Q: What does LDA give for trigonal TiV$_{2}$SiC$_{4}$ (P3m1) (remark: doubtful: it includes the strain energy of another functional's geometry)?
A: The energy of formation is 0.06 eV/atom.

Q: What does PBEsol give for rhombohedral Pd$_{2}$NiGe$_{4}$ (R$\bar{3}$m)?
A: The energy of formation is -0.29 eV/atom.

Q: What does MACE-MPA-0 (machine-learned potential) give for VFe2 (I4/mmm)?
A: The energy of formation is -0.10 eV/atom.

Task: estimate the PBEsol+D3(BJ) result for tetragonal CsRbCaH$_{4}$ (I4mm).
Answer: energy of formation -0.43 eV/atom

Task: estimate the optB88-vdW result for In3BAl2Sb6 (Pmm2) (remark: doubtful: it includes the strain energy of another functional's geometry).
Answer: energy of formation 0.04 eV/atom

Task: estimate the PBEsol result for Ru4NiAu (P4/mmm).
Answer: energy of formation 0.19 eV/atom

Q: What does r2SCAN give for orthorhombic Gd$_{2}$MnNi$_{2}$ (Immm)?
A: The energy of formation is -0.28 eV/atom.

Q: What does PBEsol+D3(BJ) give for tetragonal Sn$_{4}$Te$_{5}$ (I4/m)?
A: The energy of formation is -0.23 eV/atom.

Q: What does LDA give for hexagonal FrYO$_{2}$ (P6$_{3}$/mmc)?
A: The energy of formation is -2.96 eV/atom.

Q: What does HSE06 give for TaGe (P-6m2)?
A: The energy of formation is -0.19 eV/atom.

Task: estimate the LDA result for cubic Rb$_{5}$Li$_{3}$O$_{4}$ (P$\bar{4}$3m) (remark: doubtful: it includes the strain energy of another functional's geometry).
Answer: energy of formation -1.22 eV/atom

Q: What does N12 give for trigonal CdZn$_{7}$S$_{5}$Se$_{3}$ (P3m1)?
A: The energy of formation is -0.68 eV/atom.

Task: estimate the PBEsol result for monoclinic Al$_{4}$N$_{3}$P (Pm).
Answer: energy of formation -1.02 eV/atom

Q: What does HSE06 give for MoMn3Ge2C2 (P3m1) (remark: doubtful: the cell isn't fully relaxed)?
A: The energy of formation is 0.14 eV/atom.

Q: What does r2SCAN give for K2TlAsF6 (R3)?
A: The energy of formation is -2.46 eV/atom.

Q: What does PET-OMAD-S (machine-learned potential) give for Hf2SiGe (Amm2)?
A: The energy of formation is -0.79 eV/atom.

Task: estimate the PET-OMat-S (machine-learned potential) result for tetragonal Ge$_{5}$Sn$_{3}$ (P$\bar{4}$m2).
Answer: energy of formation 0.06 eV/atom

Q: What does PBEsol give for monoclinic RbCsI$_{2}$O$_{6}$ (Pm)?
A: The energy of formation is -1.07 eV/atom.

Task: estimate the PBEsol result for rhombohedral ZnInAsSe (R3m).
Answer: energy of formation -0.38 eV/atom

Q: What does SevenNet-l3i5 (machine-learned potential) give for tetragonal MgGaP (P4/nmm)?
A: The energy of formation is -0.35 eV/atom.

Task: estimate the PET-MAD-S 1.6 (machine-learned potential) result for ordered NaAlS0.5Te0.5Se (C2).
Answer: energy of formation -1.19 eV/atom

Q: What does PBEsol give for tetragonal TiMoGe (P4/nmm)?
A: The energy of formation is -0.24 eV/atom.

Task: estimate the r2SCAN result for tetragonal HfRh$_{2}$Pd (P4/mmm).
Answer: energy of formation -0.77 eV/atom

Task: estimate the LDA result for rhombohedral Zn$_{4}$S$_{3}$Se (R3m) (remark: doubtful: it includes the strain energy of another functional's geometry).
Answer: energy of formation -0.79 eV/atom